Simulation summary

r2SCAN+rVV10 run on clean Cu(111), reaction HfCp(NMe2)3 → C11H22HfN3* + H* (by C-H scission; HfCp(NMe2)3 = (cyclopentadienyl)tris(dimethylamido)hafnium) at a full inhibitor layer of 1,3-dimethylimidazol-2-ylidene (bound by IMe → C5H7N2* + ½ H2; 3.4 per nm²), less one molecule per cell,, 1.48 nm² surface unit cell (remark: an unconfirmed saddle; the inhibitors move aside, over an unknown barrier) finished: atoms-in-molecules (AIM) charge of the reacting Cu atom at the transition state = -0.02 e, atoms-in-molecules (AIM) charge of the reacting C atom at the transition state = 0.49 e, atoms-in-molecules (AIM) charge of the reacting H atom at the transition state = -0.26 e